{"compound": "ZrSnO₄", "space_group": "Cmmm", "method": "MACE-MPA-0 (machine-learned potential)", "V/N [Å3/atom]": 13}